Calculated properties

Compound & Symmetry & Functional & Electron mass in a direction 7° away from the perpendicular to the b–c plane [m₀] & m$_e$* along b [m₀] \\
\hline
C16H15NO8 & P-1 & r2SCAN+rVV10 & 1.3 & 4.6 \\